Calculated properties

Crystal	Space group	System	Functional	Mean outward NN displacement Δr around the defect [Å]	Maximum atomic displacement in the host lattice [Å]
CaCuAs	No. 109	neutral Cu on the As site, supercell of 30 atoms	DFT (r2SCAN)	0.028	0.096
LaY$_{3}$Te$_{4}$	No. 65	neutral Y vacancy (site 2 of 2), supercell of 32 atoms	DFT (r2SCAN)	-0.006	0.039